Computed values

According to rev-vdW-DF2, In2Ga4SeS5 [Cm] (strained +1.8% in shear between [010] and [100]) has an orientationally averaged effective hole mass (harmonic average) of 0.288 m0, a strain energy of 0.384 meV/atom and a σ_shear of 0.283 GPa.

According to DFT (PBEsol), Na2Sn2O5 [C2/m] (remark: doubtful) has an orientationally averaged effective hole mass (harmonic average) of 3.213 m0.

According to DFT (PBEsol), In2Ga3As2P3 [Imm2] has an orientationally averaged effective hole mass (harmonic average) of 0.111 m0.

At the r2SCAN meta-GGA level, AlPb2NbO6 [Amm2] shows an orientationally averaged effective hole mass (harmonic average) of 0.514 m0.

According to MS1, Lu3IrO6 [R-3] (remark: doubtful) has an orientationally averaged effective hole mass (harmonic average) of 2.396 m0.

At the rev-vdW-DF2 level, Zn3S2Se [R3m] shows an orientationally averaged effective hole mass (harmonic average) of 0.332 m0.

According to r2SCAN meta-GGA, Ba3SrNi4O8 [Imm2] (uniaxially strained by +1% along [001], zero transverse strain) (remark: doubtful) has an orientationally averaged effective hole mass (harmonic average) of 1.323 m0.

According to TASK, IrSbP [P2_1/c] (-0.8% biaxial strain parallel to (001)) (remark: doubtful) has an orientationally averaged effective hole mass (harmonic average) of 0.373 m0.

According to DFT (PBEsol), keatite (SiO2) (ε_[001] = -0.75%, uniaxial) (remark: doubtful) has an orientationally averaged effective hole mass (harmonic average) of 3.382 m0.

According to DFT (PBEsol), Pb5S2SeTe2 [I4mm] (+1% biaxial strain parallel to (110)) has an orientationally averaged effective hole mass (harmonic average) of 0.254 m0, a strain energy of 1.688 meV/atom and a mean in-plane stress (negative in compression) of 0.917 GPa.

At the r2SCAN meta-GGA level, Sn2Cd3Hg3Se2Te6 [P1] shows an orientationally averaged effective hole mass (harmonic average) of 0.472 m0.

According to r2SCAN meta-GGA, Ba4Ca2SnGeTe8 [C2/m] (strained +4.5% in shear between [001] and [010]) (remark: doubtful) has an orientationally averaged effective hole mass (harmonic average) of 0.793 m0.

At the r2SCAN-L level, C8H6N2O2S4 [P-1] (1 GPa) shows an orientationally averaged effective hole mass (harmonic average) of 0.816 m0.

According to r2SCAN+D3(BJ), alpha-nitrogen (N) (remark: doubtful) has an orientationally averaged effective hole mass (harmonic average) of 7.535 m0.

At the AK13 level, CsNa2TaSe4 [I-42m] shows an orientationally averaged effective hole mass (harmonic average) of 2.679 m0.

At the vdW-DF level, Li2CaMgI6 [R3] shows an orientationally averaged effective hole mass (harmonic average) of 0.845 m0.

According to r2SCAN+D3(BJ), C12H12N2O2 [P-1] (3 GPa) has an orientationally averaged effective hole mass (harmonic average) of 2.648 m0.

At the rSCAN level, MgHgTe2 [Pmn2_1] shows an orientationally averaged effective hole mass (harmonic average) of 0.433 m0.

At the GLLB-SC level, Hf2TiSiO8 [P2/m] (3 GPa) shows an orientationally averaged effective hole mass (harmonic average) of 2.454 m0.

According to EV93, ZnCN2 [P63/mmc] (remark: doubtful) has an orientationally averaged effective hole mass (harmonic average) of 1.154 m0.

At the AK13 level, InGa2Al3As6 [P3m1] (ε_[11-20] = -0.8%, uniaxial) shows an orientationally averaged effective hole mass (harmonic average) of 0.377 m0.

According to DFT (PBEsol), wurtzite GaAs [P63mc] has an orientationally averaged effective hole mass (harmonic average) of 0.072 m0 and a median of the optical transition energies of 3.541 eV. In experiments on GaAs (F-43m), the hole mass is 0.5 m_e (averaged).

At the DFT-LDA level, As2S2Se [R-3m] (remark: doubtful: the gap is so narrow that the bands may be inverted) shows an orientationally averaged effective hole mass (harmonic average) of 0.105 m0.

At the r2SCAN+D3(BJ)-ATM level, C6H5I2N [P212121] shows an orientationally averaged effective hole mass (harmonic average) of 4.074 m0.